Calculated properties

carbon dioxide-I by DD-RSH-CAM → calculated smallest direct gap 12.69 eV
NiPd4In (Cmmm), at 6 GPa by HSE06 → magnetic moment 0.17 μB/atom
As4HfPd4Zr2 (#6), +1.5% uniaxial strain along [001] by HSE06 (remark: doubtful: the average over energy may be far from the value at the Fermi level itself, and can even change the other way) → density of states within about 0.4 eV of the Fermi level 0.117 states/eV per atom
Ta4Co7Ag (R-3m), -1% uniaxial strain along [1-100] by PBEsol → volume 12.8 Å³/atom
ZrTi2GeO8 (Cm), at 5 GPa by PET-OMat-S (machine-learned potential) → volume 11.9 Å³/atom
LaSc3S6 (Imm2) by SCAN → hole mass (harmonic mean over directions) 0.628 m_e
IrLiSiTi (#216) by PBEsol → electron effective mass 0.68 m_e
yttrium monobismuthide (#221), on the lattice of ScBi by r2SCAN → density of states within about 0.2 eV of the Fermi level 0.875 states/eV per atom
Pd6Te (#166) by PBEsol → formation energy -0.15 eV/atom
FeGe2Mn (#123) by OFR2 (remark: doubtful) → formation energy 0.10 eV/atom
Ba4Zr3TiO12 (P4/mmm), at 6 GPa by r2SCAN → change in volume -3.297 %
C2Cl4N3P (#63) by r2SCAN+D4 → volume 19.4 Å³/atom